DFT results

HSE06 hybrid DFT predicts that Ni adsorbed on free-standing monolayer 1T-HfSe2 (remark: such sites, shapes and spins missed their lab check) has a height of the Ni atom above the outermost atomic plane (q = +1) of 0.48 Å, a Bader charge on Ni (q = +1) of 0.38 e, a total magnetic moment (spin only) in charge state 0 of 0.0 μ_B, a minimum Ni–Se distance for defect charge 0 of 2.29 Å, a height of the Ni atom above the outermost atomic plane (q = 0) of 0.18 Å and a Bader charge on Ni (q = 0) of -0.04 e.
HSE06 hybrid DFT gives an adatom of Ni on free-standing monolayer 1T-HfS2 (remark: such sites, shapes and spins missed their lab check) a height of the Ni atom above the outermost atomic plane (q = +1) of 0.65 Å, a Bader charge on Ni (q = +1) of 0.55 e, a total magnetic moment (spin only) in charge state 0 of 0.0 μ_B, a minimum Ni–S distance for defect charge 0 of 2.17 Å, a height of the Ni atom above the outermost atomic plane (q = 0) of 0.36 Å and a Bader charge on Ni (q = 0) of 0.16 e.
HSE06 hybrid DFT gives Ni adsorbed on free-standing monolayer 1T-PtS2 (remark: the same atoms are lower as another defect; such sites, shapes and spins missed their lab check) a height of the Ni atom above the outermost atomic plane (q = +1) of 1.28 Å, a Bader charge on Ni (q = +1) of 0.65 e, a minimum Ni–S distance for defect charge 0 of 2.18 Å, a height of the Ni atom above the outermost atomic plane (q = 0) of 1.00 Å, a Bader charge on Ni (q = 0) of 0.58 e and a total magnetic moment (spin only) in charge state -1 of 1 μ_B.